Calculated properties

According to DFT-PBE, the orthorhombic zinc silicon nitride(100) surface (d_slab = 10.5 Å) has an electron affinity of 3.46 eV.
According to PBE+D3(BJ), the (11-20) surface of wurtzite ZnSe in P63mc (8.0 Å film) has an electron affinity of 3.60 eV. Experiment gives ZnSe (F-43m) an electron affinity of 4.09 eV (300 K).